First-principles data

WC run on Mo3Ta2Ti (space group Cmm2, no. 35) finished: volume = 16.3 Å³/atom
PBEsol run on LaO6PtSb (space group P312, no. 149) finished: shear modulus (Hill average) = 52.03 GPa, Young's modulus (Hill average) = 139.6 GPa, elastic constant C11 = 245.6 GPa, elastic constant C12 = 139.4 GPa, elastic constant C13 = 108.2 GPa
HISS run on CdInPSe (space group R3m, no. 160) finished: calculated band gap = 1.78 eV
PBEsol run on O4PbSr2 (space group P21/m, no. 11), same cell size and shape as Sr2GeO4 finished: lowest optical phonon at the zone centre (negative if imaginary) = -155.9 cm⁻¹, mean electronic relative permittivity = 4.261, long-wavelength refractive index (mean over directions) = 2.064
mBEEF run on antiperovskite InNSc3, uniaxially strained by -1% along [111] finished: density of states within about 0.2 eV of the Fermi level = 0.489 states/eV per atom, energy relative to the unstrained cell = 1.407 meV/atom, uniaxial stress, positive in tension = -2.132 GPa
r²SCAN+D3(BJ) run on Al2SSe2 (space group Cc, no. 9), ε_biax = +2% in the (010) plane finished: energy relative to the unstrained cell = 4.590 meV/atom, mean in-plane stress, positive in tension = 1.498 GPa
LDA run on B6Sc2Ti (space group P6/mmm, no. 191) finished: formation energy = -0.98 eV/atom
r²SCAN+D4 run on AgBeNaSe4Si (space group I-4, no. 82) finished: hole mass (harmonic mean over directions) = 1.258 m_e
HISS run on Ba2IrNZn (space group P4/mmm, no. 123) (remark: without LO-TO splitting) finished: highest zone-center phonon = 813 cm-1
PBEsol run on Ba2O6TiZr (space group Fm-3m, no. 225) finished: volume = 13.5 Å³/atom
r2SCAN run on La2NiZn (space group Amm2, no. 38), P = 3 GPa finished: volume = 24.0 Å³/atom
HSE06 run on Cu2Si2Y (space group I4/mmm, no. 139) finished: density of states within about 0.2 eV of the Fermi level = 0.182 states/eV per atom
r²SCAN+D3(BJ)-ATM run on Ca2O4Zr (space group Pbam, no. 55) finished: formation energy = -3.54 eV/atom
SCAN run on CrLi2S4Ti (space group P2/m, no. 10) finished: density of states within about 0.2 eV of the Fermi level = 0.195 states/eV per atom, spin polarisation near the Fermi level = 80.62 %, largest spin moment on one atom = 3.045 μB
BEEF-vdW run on Hf2SiN (space group P63/mmc) finished: lowest optical phonon at the zone centre (negative if imaginary) = 68.10 cm⁻¹
PET-MAD-S 1.6 (machine-learned potential) run on Mg3Zn2Sn (space group P4/mmm) finished: volume = 19.4 Å³/atom